Compound	Case	Theory	Remark	Quadrupole coupling C_Q of ¹⁷O [MHz]
InGaZnO₄ (amorphous)	O atom (bonded to 1 In, 1 Ga and 1 Zn; 3.47 Å from the defect) at interstitial H (charge -1; as a hydroxyl; nearest metals Zn at 2.4 Å, Zn at 2.6 Å, In at 2.8 Å, In at 2.8 Å and In at 2.9 Å)	LAK on r2SCAN geometries	such values missed their lab check; a learned potential made the glass; it may ionize in a larger cell; metals trap two of the electrons, and in HSE06 such forms are almost never as stable as charge +1	4.78